{"formula": "low-density amorphous InGaZnO4 (5.24 g/cm³)", "case": "O atom (bonded to 1 In and 2 Ga; 2.78 Å from the defect) at an O vacancy holding one H (charge -1; as H on metal; the missing O was bonded to 2 In and 1 Ga; nearest metals Ga at 1.8 Å, In at 2.2 Å, In at 2.5 Å, Ga at 3.2 Å and In at 3.5 Å)", "xc": "LAK on r2SCAN geometries", "remark": "such values missed their lab check; a learned potential made the glass; metals trap two of the electrons, and in HSE06 such forms are almost never as stable as charge +1; includes a lasting rearrangement of the glass", "C_Q (e²qQ/h) of ¹⁷O [MHz]": 4.47}